DFT results

Q: What does r²SCAN on r²SCAN+rVV10 geometries give for an I atom (in HISi; bonded to Si, and to Ru of the surface) of reacted SiH2I2 (split into HISi (on O and Ru), H (on Ru) and I (on Ru)) on Ru(0001)-(2×2) with 0.25 ML of O in hcp sites (surface coverage 0.99 nm⁻²) (remark: other products may be lower)?
A: The ground-state q_Bader(I) is -0.35 e, the Q_Bader of I (final state, incl. core-hole charge) is 0.06 e and the Bader electron gain ΔN of the adsorbate in response to core ionization (overestimates the transferred charge) is 0.73.